Calculated properties

| compound | space group | case | theory | remark | substitution energy E_sub [eV] |
|---|---|---|---|---|---|
| N2 Pb1 Ti4 Zn1 | P6̄m2, hexagonal | Al(Ti) center (site 2 of 2), substituted fraction x = 1/16 | PET-OMat-S (machine-learned potential) | doubtful: it includes the strain energy of another functional's geometry | 2.24 |
| Cs1 Sb1 Sn1 | P6₃mc, hexagonal | Si(Sb) center, substituted fraction x = 1/8 | r²SCAN | - | 1.47 |
| Mg3Zn4Se7 | R3m | Bi substituting for Se (site 7 of 7), 1 in 21 | optB88-vdW | doubtful: it includes the strain energy of another functional's geometry | 4.03 |
| MgCd3Se4 | P-43m | Sb substituting for Se, 1 in 16 | r²SCAN | - | 2.88 |